First-principles data

When a Si dangling bond (Si₂Ge back-bonds) near the interface of HfO₂/SiO₂ with Si₀.₇₅Ge₀.₂₅(001) strained to the Si lattice (0.4 Å into the Si0.75Ge0.25 from interface 1, the upper (001) face of Si0.75Ge0.25 against SiO2, total charge -1, reaction: Si-H + H in a bond of the channel → bare Si + H2) is calculated with r2SCAN + transition-state theory with a kT/h prefactor (remark: one path at one site in one model; the bonds that change differ from those named; the same calculation in HSE06 missed its lab check), the log10(k_f/s⁻¹) with zero-point energy correction at 125 °C is 2.3, the log10(k_f/s⁻¹) with zero-point energy correction at 400 °C is 6.9, the log10(k_reverse [s⁻¹]) at 125 °C, incl. ZPE is -2.1 and the log10(k_reverse [s⁻¹]) at 400 °C, incl. ZPE is 4.2.
We ran r2SCAN ΔSCF on r2SCAN+rVV10 geometries on a C atom (bonded to H, 2 C and Hf; one of 5 alike) of intact adsorbed HfCp(NMe2)3 on clean (110)-oriented InP surface (surface coverage 0.68 nm⁻²) (remark: not checked against measurements) and found that its ΔE_B(C 1s) vs. C bonded to H, 2 C and Hf in HfCp(NMe2)3(g) is 0.18 eV, its initial-state part of the C 1s shift (relative to C bonded to H, 2 C and Hf in gaseous HfCp(NMe2)3) is 1.22 eV and its screening contribution to the C 1s CLS vs. C bonded to H, 2 C and Hf in gas-phase CpHf(NMe2)3 is -1.04 eV.
When a Si-on-Te substitution in Bi₃SbTe₆ (R3̄m, no. 166) (chemically ordered alloy, 6c position with a first shell of 3 Bi at a mean radius of 3.07 Å) is calculated with DD-RSH-CAM, the nearest-neighbour Si–Te distance, charge state +4 is 2.59 Å, the Δr(Si) from the lattice site, q = +4 is 2.24 Å, the nearest-neighbour Si–Te distance, charge state 0 is 2.65 Å, the Δr(Si) from the lattice site, q = 0 is 0.21 Å, the nearest-neighbour Si–Bi distance, charge state -2 is 2.81 Å and the Δr(Si) from the lattice site, q = -2 is 0.20 Å.
We ran RPBE//rev-vdW-DF2 on CO adsorbed on the Si-terminated NiSi₂(111) surface precovered with 10.4 Si atoms/nm² (simulation cell of 1.15 nm² in the surface plane) (remark: the same calculation in rev-vdW-DF2 missed its lab check on clean surfaces) and found that its energy of adsorption (negative = exothermic) is 0.20 eV.
When an S atom (in F4S, which has no bond to the surface; bonded to 4 F) of reacted SF6 (split into F4S (with no bond to the surface) and 2 × F (on Si)) on Si(100)-(2×1), with one NH2 and one H on each dimer, and every NH2 on the same side of the row (coverage 0.85 per nm²) is calculated with r2SCAN+rVV10 (remark: other products may be lower), the distance from S to its nearest bonded F neighbour is 1.57 Å, the distance from S to its farthest bonded F neighbor is 1.70 Å and the vertical distance above the highest heavy atom of the adsorbate-free surface is 1.9 Å.
When ZnEt2 adsorbed on fluorinated rutile GeO2(110), with 5.6 terminal F and 5.6 bridging F per nm² (non-dissociative adsorption, θ = 0.93 nm⁻²) is calculated with rev-vdW-DF2//r2SCAN+rVV10 (remark: not checked against measurements; the gap nearly closes, so it's sensitive to the cell and method; depends on the slab's thickness), the adsorption energy, defined as E(adsorbate/surface) − E(surface) − E(free adsorbate) is -0.97 eV.
When a Si–vacancy defect pair (Si_Ga–V_Ga) in gallium monophosphide (charge -1, spin 1/2, about C1 symmetry, nucleus: P with 4 Ga at 2.36 to 2.38 Å, 3.84 Å from the atom with the most spin, the lower in isotropic coupling's size of 2 such) is calculated with HSE06 (remark: the isotropic part lacks core polarization), the eigenvalue of A(³¹P) closest to zero is 21.7 MHz, the median-magnitude eigenvalue of A(³¹P) is 22.5 MHz and the strongest principal phosphorus-31 hyperfine coupling is 71.9 MHz.
We ran LAK on r2SCAN geometries on a Zn atom (bonded to 4 O; 3.94 Å from the defect) at interstitial H (charge -1; as H on metal; nearest metals Ga at 1.6 Å, Zn at 1.8 Å, Ga at 2.8 Å, Ga at 2.9 Å and In at 3.1 Å) in amorphous multicomponent oxide with In, Ga and Zn cations in a mole ratio of 1:4:1 (remark: such values missed their lab check; a learned potential made the glass; usually not the lowest form at this charge; includes a lasting rearrangement of the glass) and found that its electric quadrupole interaction constant C_Q(⁶⁷Zn) is 27.3 MHz.
When an O atom (bonded to 4 Zn; 3.32 Å from the defect) at an O vacancy holding one H (charge -1; as H on metal; the missing O was bonded to 3 In and 1 Zn; nearest metals Zn at 1.8 Å, In at 1.9 Å, Zn at 2.0 Å, In at 2.8 Å and In at 3.7 Å) in amorphous InZnO_x (In/Zn = 1/3) is calculated with r2SCAN (remark: not checked against measurements; a learned potential made the glass; it may ionize in a larger cell; metals trap two of the electrons, and in HSE06 such forms are almost never as stable as charge +1; includes a lasting rearrangement of the glass; without the cell's charged background, about 0.2 eV higher per unit of positive charge; with the core hole its sign may differ), the O 1s BE shift (initial state only) vs. mean O BE of the defect-free film is 0.09 eV and the change in the atom's initial-state O 1s binding energy on introducing the defect is 0.08 eV.
We ran PBEsol on HSE06 geometries on a Sr–vacancy defect pair (Sr_La–V_O) in hexagonal lanthanum sesquioxide (charge 0, spin 1/2, on the O site with 6 La at a mean 2.73 Å, about Cs symmetry, nucleus: La with 7 O at 2.35 to 2.73 Å, 5.52 Å from the atom with the most spin) and found that its spin density integrated over the atom's Voronoi cell is 0.001 electrons.
We ran PBEsol on Znᵢ migration in theta-aluminum(III) oxide (path: the lowest for long-range travel along one line, charge 0) (remark: not checked against measurements) and found that its migration energy ΔE_m is 0.49 eV.
We ran ωB97M-V/SMD//B3LYP-D4 on the aqueous cleavage of the Ge-Ge bond of Ge(OGeH3)3-GeH3 (a cluster model of germanium under its native oxide) by HF (explicit solvation by 3 further H2O, 1 mol dm⁻³ etchant, by an associative mechanism) (remark: this method missed its lab check) and found that its electronic energy of the exit-channel complex relative to the separated-reactant asymptote is -45.5 kJ/mol.
When an O atom (bonded to 2 Ga and 1 Zn; 3.03 Å from the defect) at interstitial H (charge -1; as H on metal; nearest metals Zn at 1.7 Å, Zn at 2.0 Å, In at 2.4 Å, In at 2.8 Å and Ga at 3.6 Å) in amorphous multicomponent oxide with In, Ga and Zn cations in a mole ratio of 2:3:1 is calculated with HSE06 on r2SCAN geometries (remark: such values missed their lab check; a learned potential made the glass; usually not the lowest form at this charge; includes a lasting rearrangement of the glass), the ¹⁷O NMR quadrupolar coupling parameter C_Q is 4.62 MHz.
We ran PBEsol on r2SCAN geometries on substitutional indium on an ruthenium site in a-Ru₇₀Ta₃₀ (averaged over sites) (remark: not checked against measurements; a learned potential made the glass; only 2 sites gave a value; sites were chosen for an easy hop of the host's atom) and found that its attractive interaction energy with a neighbouring Ru vacancy (negative if repulsive) is 0.72 eV and its barrier to jump into a neighbouring Ru vacancy is 0.15 eV.
When the band of the symmetric C-H stretch of CH3 bonded to Al (one mode per cell) at the reacting site after the step O-H* + AlMe3 → O-AlMe2* + CH4 on hydroxyl-terminated monoclinic HfO₂(1̄11) with 2.3 terminal and 2.3 bridged OH per nm² (lateral cell size 1.3 nm²) is calculated with rev-vdW-DF2 (remark: not checked against measurements; the product may have lower forms), the per-cell infrared absorption intensity for light polarized normal to the surface is 4.6 km/mol.
We ran r2SCAN on an O atom (bonded to 2 In and 2 Zn; 3.36 Å from the defect) at an O vacancy with one H 2.5 Å away (charge -1; as H on metal; the missing O was bonded to 2 In and 2 Zn; the metals nearest to the vacant site are In at 1.7 Å, Zn at 1.8 Å, In at 2.1 Å, Zn at 2.3 Å and Ga at 3.4 Å) in amorphous InGaZnO4 of low density (5.24 g/cm³) (remark: such values missed their lab check; a learned potential made the glass; it may ionize in a larger cell; metals trap two of the electrons, and in HSE06 such forms are almost never as stable as charge +1) and found that its ¹⁷O NMR quadrupolar coupling parameter C_Q is 2.01 MHz and its electric field gradient asymmetry parameter is 0.73.
When the first intermediate in the aqueous cleavage of the Si-Si bond of SiH2-SiH2 in the ring SiH2(SiH2)5 (a cluster model of amorphous silicon) by F⁻ (3 further explicit waters, etchant at 1 mol/L, associative path; at this point: adduct) is calculated with ωB97M-V/SMD//B3LYP-D4, the bond order (Wiberg) of the Si–Si linkage to the departing fragment is 0.97, the IAO atomic charge at the Si centre is 0.48 e, the IAO charge q(Si) of the leaving atom is 0.17 e and the WBI of the newly formed Si–F bond is 0.24.
We ran HSE06 on r2SCAN geometries on an In atom (bonded to 6 O; 3.31 Å from the defect) at interstitial H (charge -1; as a hydroxyl; nearest metals Zn at 2.3 Å, Zn at 2.5 Å, In at 2.8 Å, Zn at 3.3 Å and In at 3.3 Å) in amorphous InZnO_x (In/Zn = 1/1) (remark: such values missed their lab check, which had only other elements; a learned potential made the glass; it may ionize in a larger cell; metals trap two of the electrons, and in HSE06 such forms are almost never as stable as charge +1) and found that its nuclear quadrupole interaction constant C_Q(¹¹⁵In) is -89 MHz.
When Ti at an interstitial site in bixbyite yttrium sesquioxide (at the global minimum of its migration energy profile) is calculated with HSE06 (remark: not checked against measurements), the relaxation volume in charge state +2 with the Fermi level at the valence band maximum is 9.1 Å^3 and the relaxation volume (charge state +2, electron reservoir at the CBM) is 18.4 Å^3.
When a near-interfacial As vacancy in the HfO₂/GaAs(001) heterostructure (Ga-terminated substrate) (at 7.6 Å into GaAs off interface 1, the cation-terminated GaAs (001) upper face bordering HfO₂, with bonds to 4 Ga) is calculated with HISS (remark: one site in one model; includes a wider rearrangement of the stack; the same calculation in HSE06 missed its lab check), the effective Hubbard correlation energy U of the defect at charge -1 is 0.78 eV.
When polar orthorhombic Hf₀.₅Zr₀.₅O₂ (space group 29) with cation-site Tm at 6.25% and compensating O vacancies on 1.56% of the O sublattice (cell and ions relaxed to zero stress, single Hf₁₅Zr₁₅Tm₂O₆₃ SQS cell) is calculated with HSE06 (remark: not checked against measurements; 4f levels left out), the theoretical bandgap energy (counting any defect levels) is 4.98 eV.
When polar orthorhombic HfO₂ (space group 29) with cation-site Gd at 12.5% and compensating O vacancies on 3.12% of the O sublattice (epitaxial constraint: polar phase (001), biaxial strain -2%, orientation of lowest energy for this phase, 1 SQS, Hf₂₈Gd₄O₆₂) is calculated with r2SCAN+rVV10 (remark: not checked against measurements), the energy relative to the polar orthorhombic Pca2_1 film is -24.8 meV per formula unit.
We ran LC-ωPBE-D3(BJ)/SMD//B3LYP-D4 on Zr-O bond breaking by HF(aq) in ZrO₂ modeled as a ZrF₃-OZr(OH)₃ cluster (explicit solvation by 3 further H2O, 1 mol dm⁻³ etchant, mechanism in which the metal first coordinates the new ligand) (remark: this method missed its lab check; includes the metal's uptake of water; the metal may hold too few waters; forms with a further bridge, which can be much lower, were left out) and found that its Gibbs free energy of the product complex relative to the separated reactants at 25 °C is -105.6 kJ/mol.
When an O antisite on the N site in sinoite (disilicon dinitride oxide) (spin magnetic moments of 0 and 1 μB in charge states +1 and 0, respectively) is calculated with r2SCAN + one-dimensional multiphonon theory with HSE06 coupling (remark: one charge is never the lowest (negative U); one vibration describes it poorly; such values missed their lab check badly, and real capture can be far faster), the σ_p(T = 300 K) for direct multiphonon capture of a hole at a defect of charge 0 is 5.1e-19 cm².
When the etch step (*O)2SiF(OH) + HCl(g) → (*O)2SiClF + H2O(g) (HCl replacing OH) on OH-covered amorphous SiO₂ (4.1 nm⁻²) (initial Si site coordination: 1 F at 1.59 Å + 3 O at 1.59/1.61/1.63 Å, A_cell = 1.45 nm²) is calculated with transition-state theory on ωB97M-V//r2SCAN+rVV10 with a CCSD(T) cluster correction (remark: r2SCAN+rVV10 missed its lab check on barriers; one patch of a glass that a learned potential made; one site of one small amorphous model; the reference surface relaxed to a lower form; the surface is metastable, as it has a lower form), the log10 of the rate constant (s⁻¹) from the adsorbed state at 25 °C is -6.3 and the log10 of the rate constant (s⁻¹) from the adsorbed state at 250 °C is 1.6.
We ran transition-state theory on RPBE with PBEsol's prefactor on a Pd adatom on Rh(111) (remark: the same calculation in r2SCAN+rVV10 missed its lab check on barriers; only a scale, as the barrier is under 3 kT) and found that its hopping rate per path in the easiest direction at 250 °C is 1.4e+11 s⁻¹ and its hopping rate per path in the easiest direction at 400 °C is 2.5e+11 s⁻¹.
When an O vacancy near the interface of SiO2 on the polar faces of 4H-SiC (model 3) (0.6 Å into the amorphous SiO2 from interface 2, the C face, (000-1), of 4H-SiC against SiO2, total charge 0, reaction: Si-C + HF → Si-F + H-C) is calculated with r2SCAN (remark: one path at one site in one model; may include a change elsewhere in the stack; only H's modes are counted, with one too many at the saddle; not checked against measurements), the ΔE_ZPE‡ (forward, H) is -0.132 eV, the zero-point energy contribution to the forward reaction barrier for deuterium is -0.093 eV, the change in reverse barrier height due to zero-point energy, H case is -0.136 eV, the zero-point vibrational energy correction to the reverse activation barrier, deuterium isotope is -0.096 eV, the ZPE(final state) − ZPE(initial state), H isotope is 0.004 eV and the ZPE(final state) − ZPE(initial state), D isotope is 0.003 eV.
We ran r2SCAN on an Ir-on-Mo substitution in molybdenum hemicarbide (Pbcn, no. 60) and found that its Bader charge on Ir is -0.29 e, its local magnetic moment on Ir is 0 μ_B, its relaxation volume is -0.8 Å^3 and its minimum Ir-C distance is 2.07 Å.
When an O atom (bonded to 1 In and 3 Ga; to 1 In and 2 Ga without the defect; 2.59 Å from the defect) at an O vacancy with one H 3.9 Å away (charge -1; as H on metal; the missing O was bonded to 1 In and 2 Ga; the metals nearest to the vacant site are In at 1.4 Å, Ga at 1.7 Å, Zn at 2.2 Å, Ga at 2.8 Å and Zn at 3.6 Å) in amorphous In-Ga-Zn oxide (In:Ga:Zn = 1:2:1) is calculated with r2SCAN (remark: such values missed their lab check; a learned potential made the glass; metals trap two of the electrons, and in HSE06 such forms are almost never as stable as charge +1; the sign means little, as η is near 1), the ¹⁷O NMR quadrupolar coupling parameter C_Q is 2.98 MHz and the electric field gradient asymmetry parameter is 0.90.
When an O atom (neighbours Ga at 1.82 Å (which has 4 O), Ga at 1.88 Å (4 O), Zn at 1.99 Å (4 O)) in amorphous GaZnO_x (Ga/Zn = 2/1) (pristine, quenched model 6, 1 eV broadening, energies calibrated against the measured ZnO peak) is calculated with r2SCAN with half a core hole (remark: not checked against measurements; a learned potential made the glass), the cross section at the 1st of 3 maxima in the O K-edge NEXAFS spectrum is 1.25 Mb, the peak absorption cross section at the oxygen K edge (2nd peak out of 3) is 0.85 Mb and the oxygen K-edge X-ray absorption cross section at peak 3 of 3 is 0.77 Mb.
When an anatase TiO₂ supercell of 16 formula units with 1 In and 1 P substituting for Ti (lowest-energy configuration found, zero stress) is calculated with LDA (remark: the same calculation in r2SCAN+rVV10 missed its lab check; these methods wrongly put other TiO2 phases below rutile), the energy difference ΔE relative to the rutile structure is -19.0 meV per formula unit.
When vacancy-assisted Cd migration in hafnium(III) nitride (Fm3̄m, no. 225) (Hf-site substitutional–vacancy pair, vacancy also on the Hf site) is calculated with PBEsol on r2SCAN geometries (remark: the same calculation in r2SCAN missed its lab check), the activation energy for diffusion with a frozen-in vacancy concentration is 4.33 eV.